First-principles data

Task: estimate the r2SCAN result for Hf3Mn2Ga6 in Pmmn.
Answer: largest spin moment within a sphere 3.32 μB and best other order less best altermagnet -45 meV per magnetic atom